First-principles data

| Compound | Symmetry | Theory | Remark | Result |
|---|---|---|---|---|
| Cl6 Cr1 K1 Tl2 | R-3 | r2SCAN meta-GGA | - | maximum magnetic moment on an individual atom 2.70 μ_B; net magnetization 0.12 T; energy advantage of parallel spin alignment over the best alternative arrangement 0.0 meV per magnetic atom |
| Ce2Sn3As5 | R-3m | r2SCAN meta-GGA | the magnetic order is undecided | maximum magnetic moment on an individual atom 0.95 μ_B; net magnetization 0.09 T; modulus of the electron spin polarization P(E<sub>F</sub>) 54 %; energy advantage of parallel spin alignment over the best alternative arrangement -1 meV per magnetic atom |
| Ge2 Mn1 V1 | P2<sub>1</sub> | r2SCAN meta-GGA | - | maximum magnetic moment on an individual atom 3.25 μ_B; net magnetization 0.00 T; modulus of the electron spin polarization P(E<sub>F</sub>) 0.0 %; energy advantage of parallel spin alignment over the best alternative arrangement -4 meV per magnetic atom |
| CdMn2Cl6 | P-31m | r2SCAN+rVV10 | - | maximum magnetic moment on an individual atom 4.45 μ_B; net magnetization 0.00 T; energy advantage of parallel spin alignment over the best alternative arrangement -1 meV per magnetic atom |
| Mo3 S4 | P-1 | r2SCAN meta-GGA | - | maximum magnetic moment on an individual atom 0.84 μ_B; net magnetization 0.08 T; modulus of the electron spin polarization P(E<sub>F</sub>) 9 %; energy advantage of parallel spin alignment over the best alternative arrangement 5.5 meV per magnetic atom |
| Cu3 Mn1 O4 | Pmma | r2SCAN meta-GGA | the magnetic order is undecided | maximum magnetic moment on an individual atom 2.57 μ_B; net magnetization 0.00 T; energy advantage of parallel spin alignment over the best alternative arrangement -51 meV per magnetic atom |
| CsCu3O4 | P4/mmm | r2SCAN+rVV10 | - | maximum magnetic moment on an individual atom 0.53 μ_B; net magnetization 0.00 T; energy advantage of parallel spin alignment over the best alternative arrangement -97 meV per magnetic atom |
| MnFe3As2 | P4mm | r2SCAN meta-GGA | - | maximum magnetic moment on an individual atom 3.81 μ_B; net magnetization 0.00 T; modulus of the electron spin polarization P(E<sub>F</sub>) 0.0 %; energy advantage of parallel spin alignment over the best alternative arrangement -50.6 meV per magnetic atom |
| Hg2 La1 | P6/mmm | r2SCAN meta-GGA | - | maximum magnetic moment on an individual atom 0.12 μ_B; net magnetization 0.03 T; modulus of the electron spin polarization P(E<sub>F</sub>) 22 %; energy advantage of parallel spin alignment over the best alternative arrangement 7 meV per magnetic atom |
| Ba3 O5 V1 | I4/mcm | r2SCAN+U | the magnetic order is undecided | maximum magnetic moment on an individual atom 0.71 μ_B; net magnetization 0.00 T; energy advantage of parallel spin alignment over the best alternative arrangement 0.0 meV per magnetic atom |
| Lu3 Ni2 O9 Ta1 | P2<sub>1</sub>/c | r2SCAN+U | - | maximum magnetic moment on an individual atom 1.66 μ_B; energy advantage of parallel spin alignment over the best alternative arrangement -45 meV per magnetic atom |
| Ag1 Cl6 Hg1 Na2 | P2<sub>1</sub>/c | r2SCAN+rVV10 | - | maximum magnetic moment on an individual atom 0.37 μ_B; net magnetization 0.00 T; energy advantage of parallel spin alignment over the best alternative arrangement -6 meV per magnetic atom |